Simulation summary

Compound & Space group & Case & Method & Remark & Result \\
\hline
C & #227 & vacancy-mediated Si diffusion on the C sublattice, path: the lowest for long-range travel, charge -2 & HSE & the same calculation in r2SCAN missed its lab check & ΔP_min, lowest principal value of the transition-state elastic dipole tensor less the orientational average of the ground-state one (P > 0 for expansion) -27.6 eV; second-largest eigenvalue of the migration dipole tensor P_sad − ⟨Pgs⟩, ground state averaged over its orientations, positive sign for dilation 20.9 eV; max. principal value of the migration dipole tensor, transition state minus orientational average of the ground state (> 0 for expansion) 34.5 eV \\
dissociation step *AlH(CH₃)₂ → *AlH(CH₃) + *CH₃ on the (110) facet of RhAl terminated by both Al and Rh & - & - & optB88-vdW//rev-vdW-DF2 & the same calculation in rev-vdW-DF2 missed its lab check; only an estimate, as no saddle converged & Ea,app (from the gas-phase reactant) -2.08 eV \\
clean Ru(0001) surface & - & C atom (bonded to H and C, and to 3 Ru of the surface; one of 2 alike) of intact adsorbed C2H2, surface coverage 0.99 nm⁻² & r2SCAN ΔSCF on r2SCAN+rVV10 geometries & - & binding energy Eb of the carbon 1s level with respect to the Fermi energy after calibration to one experimental line 283.86 eV \\
electron-impact fragmentation of OsOCl gas into the cation OsCl⁺ and the atomic anion O⁻ & - & - & ωB97M-V//ωB97X-D3(BJ) & not checked against measurements & thermochemical threshold at 0 K 12.99 eV \\
HNMe2 adsorbed on Si0.5Ge0.5(100)-(2×1), with one H on each dimer atom & - & undissociated, 0.82 molecules/nm² & rev-vdW-DF2//r2SCAN+rVV10 & not checked against measurements; one random arrangement of the alloy & adsorption energy, defined as E(adsorbate/surface) − E(surface) − E(free adsorbate) -0.31 eV \\
SiH₄ adsorbed at the bare (100) facet of TiC & - & coverage 0.82 per nm², reacted: split into SiH3 (on C and Ti) and H (on C), 1 Si-H bond opened & vdW-DF2 & the same calculation in r2SCAN+rVV10 missed its lab check; other products may be lower & adsorption energy with surface reaction, referenced to the gas-phase molecule (exothermic negative) -1.13 eV \\
bare Ru(0001) vs. a-SiO₂ (4.1 OH/nm²) & - & initial uptake of (1-ethyl-1,4-cyclohexadiene)(ethylbenzene)ruthenium with no inhibitor, p_precursor = 10 Pa & transition-state theory on r2SCAN+rVV10 (no better than guessing on published processes) & this method missed its lab check on sticking probabilities; first steps on ideal surfaces, not a film's selectivity; one patch of a glass that a learned potential made; the limits are for a further step that takes 1 s or no time; the reference surface relaxed to a lower form; the slab has a lower form; this approach missed its lab check on selectivity; uptake on Ru(0001) may be too high; uptake on SiO2 is rough & lower estimate of log10 of the relative uptake rate, Ru(0001) vs. SiO₂, at T = 150 °C 0.0; lower estimate of log10 of the relative uptake rate, Ru(0001) vs. SiO₂, at T = 250 °C 0.2; lower estimate of log10 of the relative uptake rate, Ru(0001) vs. SiO₂, at T = 350 °C 0.9; upper estimate of log10 of the uptake rate on Ru(0001) relative to SiO₂ at 150 °C 4.4; upper estimate of log10 of the uptake rate on Ru(0001) relative to SiO₂ at 250 °C 7.4; upper estimate of log10 of the uptake rate on Ru(0001) relative to SiO₂ at 350 °C 8.5 \\
a-SiO₂ slab with 4.1 surface OH per nm² & - & reaction O-[C5H13O2Si]* + HfCp(NMe2)3 → O-Hf(C5H5)(NMe2)2* + [C5H13O2Si]NMe2 (HfCp(NMe2)3 = (cyclopentadienyl)tris(dimethylamido)hafnium) at a full inhibitor layer of trimethoxy(propyl)silane (bound by Si(nPr)(OMe)3 + H* → SiC5H13O2* + CH4O; 2.8 per nm²), less one molecule per cell,, 1.45 nm² periodic slab, gas held at 10 Pa & transition-state theory on optB88-vdW//r2SCAN+rVV10 & not checked against measurements; an unconfirmed saddle; one patch of a glass that a learned potential made; the separated products may be too high; the slab has a lower form; with estimated vibrations & log10(net TOF / s⁻¹) at 150 °C, without competing reactions -23.3; log10(net TOF / s⁻¹) at 250 °C, without competing reactions -19.8; log10(net TOF / s⁻¹) at 350 °C, without competing reactions -17.4 \\
gaseous TaF3(NH2) & - & name: amidotrifluorotantalum & B2GP-PLYP-D3(BJ)//ωB97X-D3(BJ) & not checked against measurements & ionisation energy (vertical) 7.84 eV; adiabatic ionization energy 6.72 eV; electron affinity at the fixed neutral geometry 0.40 eV; electron affinity (adiabatic) 1.46 eV; negative-ion vertical detachment energy 1.84 eV \\
W & Im-3m & Co migration by the vacancy mechanism, path: the lowest for long-range travel, on W's site, paired with a vacancy of W & GGA-PBEsol & - & barrier height for migration 1.57 eV \\
gas-phase abstraction Sc(MeCp)3 + H → Sc(cyclo[C(CH2)CHCHCHCH])(MeCp)2 + H2 & - & - & ωB97X-D3(BJ) & - & q_Sc (Hirshfeld, product 1) 0.38 e; length of the new H-H bond in the second product 0.76 Å; Mayer bond order of the newly formed hydrogen–hydrogen bond in the second product 1.00 \\
tungsten carbide (WC) & #187 & unsupported 1.77-nm-thick nanosheet with (10-10) faces, made, asymmetric slab of 14 atomic layers, C-terminated top surface & RPBE on rescaled r2SCAN geometries & this method missed its lab check on elements' work functions & electron work function W, mean of the top and bottom sides 5.19 eV \\